With r2SCAN+rVV10, we obtain for an F atom (bonded to 3 Ta of the surface; one of 2 alike) of reacted WF6 (split into F4W (on Ta) and 2 × F (on Ta)) on bare Ta(110) (coverage 0.81 per nm²) (remark: other products may be lower) a min. F-Ta bond length (to surface) of 2.17 Å, a longest adsorbate–surface F–Ta bond of 2.23 Å and a vertical position with respect to the top non-H surface atom prior to adsorption of 1.3 Å.
Calculations on a CuInP2S6-type monolayer of CuSbP2Se6 (in a form with the mobile ion in the middle plane, moved towards the phosphorus, on the polar form's lattice) with PBEsol (remark: not checked against measurements) yield a total-energy difference E_tot − E_tot(polar) of 40.96 meV per 10-atom cell.
With a collision-limit estimate on CCSD(T)//PBE0-D3(BJ), we obtain for the gas-phase reaction Y(OMe)3 → Y(OMe)2 + OMe (remark: not checked against measurements) a maximum possible log10 k∞ at 200 °C, k∞ in s⁻¹ of -32.9, a maximum possible log10 k∞ at 300 °C, k∞ in s⁻¹ of -23.9 and a maximum possible log10 k∞ at 400 °C, k∞ in s⁻¹ of -17.6.
With r2SCAN, we obtain for polar orthorhombic (Pca21) Hf0.5Zr0.5O2 with N on 3.12% of the anion sites and compensating vacancies on 1.56% of the O sites ((111) film at 0% biaxial strain, one quasi-random Hf16Zr16O61N2 cell, uniform polarization reversal with oxygen crossing the cation planes, through Pbcm) (remark: not checked against measurements) a ferroelectric switching barrier of 177.1 meV per formula unit, an energy of the polarization-reversed state with respect to the starting state, for a fixed dopant arrangement of 17.6 meV per formula unit and a ½ΔP on switching, c-axis component of 68.2 μC/cm2.
With r2SCAN, we obtain for Mg diffusing by the vacancy mechanism in cubic ScAl (space group Pm3̄m) (replacing aluminum, with an aluminum-site vacancy as its partner) (remark: not checked against measurements) a vacancy–solute binding energy, positive for attraction of -0.01 eV.
With optB88-vdW//rev-vdW-DF2, we obtain for the reaction AlH(Cp)* → AlH* + (Cp)* on Al/Ru-terminated RuAl(110) (remark: the same calculation in rev-vdW-DF2 missed its lab check; an adsorbate's ring lies on the surface, and has nearly left its metal) a forward activation barrier from the adsorbed reactant of 0.48 eV.
Calculations on cadmium-doped germanium (Fd-3m) with a substitutional dopant concentration of 6.8×10²⁰ cm⁻³ (1.56 at.%) (periodic dopants in charge state q = 0, undoped lattice parameters from r2SCAN, w/o SOC, CB edge taken as Ec(L)) with r2SCAN (remark: the same calculation in HSE06 missed its lab check; the band edge that is followed isn't the host's outermost in this method) yield a calculated change in the gap between the host-like VBM and CBM on doping of -0.202 eV.
Calculations on an O atom (bonded to 1 Ga and 2 Zn; to 2 Ga and 2 Zn without the defect; 3.39 Å from the defect) at an O vacancy (charge +2; the missing O was bonded to 2 Ga and 1 Zn; nearest metals Ga at 2.0 Å, Ga at 2.4 Å, Zn at 2.7 Å, Ga at 3.5 Å and Ga at 3.7 Å) in amorphous Ga-Zn oxide (Ga:Zn = 1:1) with r2SCAN (remark: such values missed their lab check; a learned potential made the glass) yield a ¹⁷O quadrupole coupling C_Q (eQV_zz/h) of -4.88 MHz and a quadrupole asymmetry parameter η of 0.36.
With ωB97M-V//ωB97X-D3(BJ), we obtain for the gas-phase dissociative electron attachment e⁻ + TiCl4(py) → TiCl3(py)⁻ + Cl (py: pyridine) (remark: not checked against measurements) a minimum energy thermochemically required for the reaction at 0 K of 1.27 eV.
With transition-state theory with Eckart tunneling on r2SCAN-D4//ωB97X-D3(BJ), we obtain for the gas-phase protolysis Ru(CH3)Cp(CO)2 + CH3OH → Ru(CH3O)Cp(CO)2 + CH4 (remark: the same calculation in ωB97M-V missed its lab check on rates) a decadic logarithm of the reaction rate constant in cm³ per molecule per second at 100 °C in the high-pressure limit of -34.6, a decadic logarithm of the reaction rate constant in cm³ per molecule per second at 200 °C in the high-pressure limit of -30.5, a decadic logarithm of the reaction rate constant in cm³ per molecule per second at 300 °C in the high-pressure limit of -27.8 and a decadic logarithm of the reaction rate constant in cm³ per molecule per second at 400 °C in the high-pressure limit of -25.8.
Calculations on the La–Ti complex (LaZr–TiZr) in baddeleyite (ZrO₂) (charge 0, spin 1/2, about C1 symmetry, nucleus: Zr with 7 O at 2.01 to 2.35 Å, 2.16 Å from the atom with the most spin) with PBEsol on HSE06 geometries (remark: a lower, rearranged state exists; the isotropic part is numerically unsure by about 3 MHz; the isotropic part lacks core polarization) yield a ⁹¹Zr isotropic hyperfine coupling constant of 7.12 MHz.
With optB88-vdW//rev-vdW-DF2, we obtain for dissociation of adsorbed SiCl₄ into adsorbed SiCl₃ and adsorbed Cl on Ni-terminated δ-Ni₂Si(100), axes ordered b < a < c, at a SiCl precoverage of 3.8 nm⁻² (1.05 nm² surface supercell) (remark: the same calculation in rev-vdW-DF2 missed its lab check on clean surfaces' barriers; the saddle is mainly another motion than the bond's breaking; the clean surface's value is doubtful) a ΔΔE_TS (covered − clean, each vs. gas phase) of 0.01 eV.
With ωB97M-V//r2SCAN+rVV10, we obtain for the ligand transfer F* + SiH2Cl2 → Cl* + SiH2FCl, which hands Cl to a top Al atom (originally bonded to 3 O and 3 F) on fluorinated α-Al₂O₃(0001), θ(F) = 15.3 nm⁻² (surface unit cell of 1.37 nm²) (remark: not checked against measurements) an E_ads before reaction (negative = bound) of -0.29 eV and an overall reaction energy for the lowest-energy surface structure found, separated reactants to separated products of 0.62 eV.
With PBEsol on r2SCAN geometries, we obtain for In on W's site in amorphous Ni55W45 (mean over sites) (remark: not checked against measurements; a learned potential made the glass; only 1 site gave a value) an E_f of the substitutional defect relative to bulk In and bulk W of 0.84 eV.
With optB86b-vdW on r2SCAN geometries, we obtain for dissolved In in Hf (space group P63/mmc) (remark: the same calculation in r2SCAN missed its lab check on differences between solutes) an activation energy for vacancy-mediated diffusion at equilibrium, referenced to the most stable site of 3.15 eV.
With RPBE//rev-vdW-DF2, we obtain for the SiH₃N(CH₃)₂ adsorbate on the Si termination of CoSi₂(111) with an existing CH₂CHCH₂ adlayer (6.3 CH₂CHCH₂ nm⁻²) (1.12 nm² surface supercell) (remark: the same calculation in rev-vdW-DF2 missed its lab check on clean surfaces; the surface itself rearranges; the search may have missed a lower arrangement of the layer) a chemisorption or physisorption energy (negative if bound) of 0.21 eV.
Calculations on Cd on the Ge site (CdGe) in rutile GeO₂ (space group P4₂/mnm) (most stable configuration of each charge state) with HSE06 (remark: the supercell may bias an open shell's anisotropy; not checked against measurements) yield a change in defect formation energy at -1.5% volumetric strain under hydrostatic deformation, charge state 0 of 233 meV, a change in defect formation energy at +1.5% volumetric strain under hydrostatic deformation, charge state 0 of -225 meV, a formation energy at -2% (001) biaxial strain relative to the unstrained crystal, q = 0 of 322 meV, a formation energy at +2% (001) biaxial strain relative to the unstrained crystal, q = 0 of -252 meV, a change in defect formation energy at -1% strain under uniaxial stress along [100], charge state 0 of 35 meV and a change in defect formation energy at +1% strain under uniaxial stress along [100], charge state 0 of -44 meV.
Calculations on an O atom (bonded to 1 In, 1 Ga and 1 Zn at 1.83 to 2.17 Å) in amorphous In-Ga-Zn-O (In:Ga:Zn = 2:1:3) (defect-free quenched configuration #7) with r2SCAN with semicore states (remark: such values missed their lab check; a learned potential made the glass) yield a ¹⁷O quadrupole coupling C_Q (eQV_zz/h) of 3.34 MHz.
Calculations on a Zn atom (bonded to 4 O; 3.94 Å from the defect) at interstitial H (charge +1; as a hydroxyl; nearest metals In at 2.5 Å, Zn at 2.5 Å, Zn at 2.6 Å, Zn at 2.8 Å and Zn at 2.8 Å) in amorphous indium-zinc oxide (1:5 In:Zn) with r2SCAN (remark: not checked against measurements; a learned potential made the glass; includes a lasting rearrangement of the glass; without the cell's charged background, about 0.2 eV higher per unit of positive charge; with the core hole its sign may differ) yield a Zn 1s BE shift (initial state only) vs. mean Zn BE of the defect-free film of 0.12 eV and an initial-state Zn 1s core-level binding energy shift relative to the same atom in the defect-free structure of -0.09 eV.
Calculations on H-capped Ge(111) (H:Ge = 1:1 in the top layer) carrying 1.6 adsorbed O per nm² (surface unit cell of 1.25 nm²) with r2SCAN+rVV10 yield a mean Bader charge before modification of surface Ge bonded to 1 O of the added atoms of 0.31 e, a mean net atomic charge (Bader) after modification, surface Ge with 1 added O neighbors of 0.64 e, an initial mean bond distance to back-bonded Ge neighbours, intact bonds, for surface Ge that takes up 1 added O of 2.438 Å and a mean d(Ge–Ge) of intact back bonds, post-modification, surface Ge with 1 added O of 2.441 Å.
Calculations on the reaction La* + 3 Cl* + CH3SH(g) → La vacancy + LaCl2(SCH3)(g) + HCl(g) at a top La atom (originally bonded to 8 Cl) on LaCl₃(101̄0) surface (surface unit cell of 1.96 nm²) with r2SCAN+rVV10 (remark: this method missed its lab check on which materials etch) yield an overall reaction energy per atom removed of 5.79 eV.
Calculations on gaseous Ca(allyl) (name: (allyl)calcium) with G0W0@ωB97X-D3(BJ)//ωB97X-D3(BJ) (remark: not checked against measurements) yield a negative of the energy of occupied level 7 relative to vacuum, counted from the highest, degenerate levels grouped of 15.9 eV, a negative of the energy of occupied level 8 relative to vacuum, counted from the highest, degenerate levels grouped of 18.3 eV, a negative of the energy of occupied level 9 relative to vacuum, counted from the highest, degenerate levels grouped of 21.2 eV and a negative of the energy of occupied level 10 relative to vacuum, counted from the highest, degenerate levels grouped of 24.8 eV.
Calculations on one Ar atom in amorphous MgAl2O4 (at one cell's bottleneck, in a ring of 4 Al, 1 Mg and 5 O atoms, centred 1.57 Å from the nearest atom of the undisturbed glass, closest contact Ar to O 2.48 Å) with rev-vdW-DF2 on r2SCAN+rVV10 geometries (remark: not checked against measurements; a learned potential made the glass; bonds of the glass change; a lower path may be missing) yield an activation energy of permeability (peak of the lowest-barrier path across the glass, gas-phase reference) of 4.23 eV and a diffusion barrier (highest point on the lowest-barrier path through the glass, relative to the lowest-energy site) of 3.58 eV.
Calculations on Ge on Al's site next to Sc on Al's site in wurtzite AlN (space group P63mc) (charge 0, spin 1/2, about C1 symmetry, nucleus: Al with 4 N at 1.88 to 1.89 Å, 3.17 Å from the atom with the most spin) with HSE06 (remark: this charge is never the stable one; the isotropic part lacks core polarization) yield a smallest-magnitude principal component of A(²⁷Al) of 29.8 MHz, an intermediate-magnitude principal component of A(²⁷Al) of 29.9 MHz and an aluminum-27 A-tensor principal value with the largest magnitude of 36.0 MHz.
Calculations on an O atom (neighbours Ga at 1.81 Å (which has 4 O), Ga at 1.87 Å (6 O), Ga at 1.93 Å (5 O)) in amorphous indium-gallium oxide (1:2 In:Ga) (no defects, quench #2, broadening = 1 eV, energy calibrated to expt. ZnO peak) with r2SCAN with a full core hole (remark: such values missed their lab check; a learned potential made the glass) yield a leading-edge position of the O K-edge XAS at σ_abs = 0.25 Mb of 533.09 eV, a normalized first moment of the O K-edge XAS spectrum over 528–548 eV of 539.22 eV, a photon energy of the 1st of 2 absorption maxima at the oxygen K edge of 535.4 eV and an O K-edge absorption peak energy (2nd of 2 peaks) of 543.5 eV.
Calculations on the gas-phase dissociative ionization e⁻ + SnH(NMe2) → SnH + NMe2⁺ (rearranged) + 2 e⁻ with PBE0-D3(BJ)//ωB97X-D3(BJ) (remark: not checked against measurements) yield a minimum energy thermochemically required for the reaction at 0 K of 8.49 eV.
With optB88-vdW//rev-vdW-DF2, we obtain for the reaction Ti(CH3)Cp2* → TiCp2* + CH3* on Si-terminated TiSi(210) (axes b < c < a) (remark: the same calculation in rev-vdW-DF2 missed its lab check; the surface itself rearranges; only an estimate, as no saddle converged) a forward activation barrier from the adsorbed reactant of 0.84 eV.
With PBE0-D3(BJ)/SMD//B3LYP-D4, we obtain for Ta–O bond cleavage in TaO(OH)₂-OTaO(OH)₂ (a cluster model of Ta₂O₅) by aqueous NH₂OH attacking through its O atom (3 additional explicit water molecules, 1 M etchant, pathway in which the metal first binds the incoming group) (remark: this method missed its lab check; includes the metal's uptake of water; the metal may hold too few waters; forms with a further bridge, which can be much lower, were left out) a G_rel of the product complex (25 °C, reference: infinitely separated reactants) of -39.0 kJ/mol.
With HSE06, we obtain for Fe substituting for Ga near the a-Al₂O₃/a-InGa₃Zn₂O₈ interface (a-InGa₃Zn₂O₈ side, 0.4 Å from interface 1, site with 4 O nearest neighbors) (remark: one site in one model; this method missed its lab check) an A_iso(57Fe) of the atom with the highest spin population, q = +2 of -19.7 MHz.
With HISS + transition-state theory with a kT/h prefactor, we obtain for three-coordinated Si defect (2 × Si, 1 × O neighbors) near the interface of Si(001) with HfSiO₄ (0.6 Å into the Si from interface 2, the lower (001) face of Si against HfSiO4, total charge 0, reaction: Si-H + H′2 → Si-H′ + HH′) (remark: one path at one site in one model; the same calculation in HSE06 missed its lab check) a base-10 logarithm of the zero-point-corrected forward rate in s⁻¹ at 125 °C of -14.4, a base-10 logarithm of the zero-point-corrected forward rate in s⁻¹ at 400 °C of -3.0, a common logarithm of the zero-point-corrected back-reaction rate in s⁻¹ at 125 °C of -14.8 and a common logarithm of the zero-point-corrected back-reaction rate in s⁻¹ at 400 °C of -3.3.
Calculations on the product complex for the gas-phase ligand-exchange reaction WH₃Cl₃ + BH₃ → WH₄Cl₂ + BH₂Cl (multiplicity = 1) with ωB97X-D3(BJ) yield a scissile W–Cl bond distance of 2.71 Å, a tungsten-chlorine bond order from Mayer analysis for the bond that the reaction breaks of 0.23, a scissile B–H bond distance of 1.32 Å, a boron-hydrogen bond order from Mayer analysis for the bond that the reaction breaks of 0.57, a W–H separation for the bond created by the reaction of 1.88 Å and a Mayer bond order of the W–H bond formed in the reaction of 0.39.
With rev-vdW-DF2, we obtain for CCH₂CHCC/Ir(100) an adsorbate net charge from Bader charge analysis of -0.64 e, an adsorption-induced work function change at a coverage of one adsorbate per 1.19 nm² of -0.68 eV and a maximum harmonic vibrational wavenumber of the adsorbate of 3034 cm-1.